Calculated properties

| formula | symmetry | theory | result |
|---|---|---|---|
| Mg14InBi | P-6m2, No. 187 | r2SCAN | Mg–Mg nearest-neighbor distance 3.14 Å; NN Mg–In separation 3.17 Å; NN Mg–Bi separation 3.19 Å |
| MnCo2GaN | P4/mmm, No. 123 | r2SCAN | NN Co–N separation 1.88 Å; NN Mn–N separation 1.92 Å; NN Mn–Ga separation 2.67 Å |
| Y2Ag2Ga3 | Cmcm, No. 63 | r2SCAN | Ga–Ga nearest-neighbor distance 2.41 Å; NN Ag–Ga separation 2.61 Å; NN Y–Ga separation 3.06 Å |
| Tb2O2Te | I4/mmm, No. 139 | r2SCAN | NN Tb–O separation 2.25 Å; NN Tb–Te separation 3.44 Å |
| Er3NiSi3 | C2/m, No. 12 | r2SCAN | NN Ni–Si separation 2.36 Å; Si–Si nearest-neighbor distance 2.48 Å; NN Er–Si separation 2.88 Å |
| Sn2AsP | R-3m, No. 166 | r2SCAN | NN Sn–P separation 2.80 Å; NN Sn–As separation 2.86 Å |
| K2Li4BiSb | Pmm2, No. 25 | r²SCAN+rVV10 | Li–Li nearest-neighbor distance 2.79 Å; NN Li–Sb separation 2.79 Å; NN Li–Bi separation 2.85 Å; NN K–Li separation 3.48 Å |
| CrCo5P | P4/mmm, No. 123 | r2SCAN | NN Co–P separation 2.22 Å; Co–Co nearest-neighbor distance 2.46 Å; NN Cr–Co separation 2.46 Å |
| Zr6CuSn2 | P-62m, No. 189 | r2SCAN | NN Zr–Cu separation 2.67 Å; NN Zr–Sn separation 3.01 Å |
| NaSn3P3 | Pmc21, No. 26 | r²SCAN+rVV10 | NN Sn–P separation 2.51 Å; NN Na–P separation 2.95 Å |
| Fr2ZrBr6 | Fm-3m, No. 225 | r²SCAN+rVV10 | NN Zr–Br separation 2.64 Å; NN Fr–Br separation 3.85 Å |
| Fe5Rh | P4/mmm, No. 123 | r2SCAN | Fe–Fe nearest-neighbor distance 2.49 Å; NN Fe–Rh separation 2.57 Å |
| SrZn11 | I41/amd, No. 141 | r2SCAN | Zn–Zn nearest-neighbor distance 2.57 Å; NN Sr–Zn separation 3.29 Å |
| Ca4RuSn | C2/c, No. 15 | r2SCAN | Ru–Ru nearest-neighbor distance 2.84 Å; NN Ca–Ru separation 2.97 Å; NN Ca–Sn separation 3.31 Å |
| Ag2ZnAl3 | P63/mmc, No. 194 | r2SCAN | NN Zn–Al separation 2.70 Å; NN Ag–Al separation 2.78 Å |
| Ag5In4 | P-1, No. 2 | r2SCAN | NN Ag–In separation 2.87 Å |
| Ba2Ag5Ga4 | C2/m, No. 12 | r2SCAN | Ga–Ga nearest-neighbor distance 2.46 Å; NN Ag–Ga separation 2.58 Å; NN Ba–Ga separation 3.41 Å |
| Pt13B2 | P-1, No. 2 | r2SCAN | NN Pt–B separation 2.10 Å; Pt–Pt nearest-neighbor distance 2.65 Å |
| PbGe4Se5 | C2/m | r2SCAN | NN Ge–Se separation 2.68 Å; NN Pb–Se separation 3.00 Å |
| Ba2Cd2O2SeS | P3m1, No. 156 | r²SCAN+rVV10 | NN Cd–O separation 2.12 Å; NN Ba–O separation 2.55 Å; NN Cd–S separation 2.60 Å; NN Cd–Se separation 2.66 Å |
| Zr2CuZn3 | Pmm2, No. 25 | r2SCAN | NN Cu–Zn separation 2.46 Å; Zn–Zn nearest-neighbor distance 2.46 Å; NN Zr–Cu separation 2.87 Å; NN Zr–Zn separation 2.87 Å |
| SrPd2Al | R-3m | r2SCAN | NN Pd–Al separation 2.57 Å; NN Sr–Pd separation 3.22 Å |
| CeAuSi | P-6m2 | r2SCAN | NN Au–Si separation 2.49 Å; NN Ce–Au separation 3.27 Å |
| Ce5PuN6 | C2/m, No. 12 | r2SCAN | NN Pu–N separation 2.49 Å; NN Ce–N separation 2.51 Å |